Computed values

an O vacancy with added H near the interface of SiO2 on the polar faces of 4H-SiC (5.0 Å into the amorphous SiO2 from interface 1, the Si face, (0001), of 4H-SiC against SiO2) was studied in DFT-HSE06 (remark: one site in one model; the passivant doesn't stay bonded at the defect; its depth differs with its charge; this method missed its lab check), where its Fermi-contact term A_iso for Si-29, atom of highest spin density, q = +2 equals -1145.6 MHz.